Zr8Sn3Ge (P422) was studied in r2SCAN+rVV10, where its electronic density of states near the Fermi level (within about 0.4 eV) equals 0.512 states/eV per atom. MnFe (P4/mmm, no. 123) was studied in DFT-r2SCAN, where its electronic density of states near the Fermi level (within about 0.4 eV) equals 1.460 states/eV per atom, its modulus of rigidity (Hill average) equals 163.6 GPa, its Hill-averaged Young's modulus equals 418.2 GPa, its Poisson's ratio (Hill) equals 0.278, its longitudinal sound velocity vl (polycrystalline) equals 7.671 km/s and its transverse elastic wave velocity in the polycrystal equals 4.253 km/s.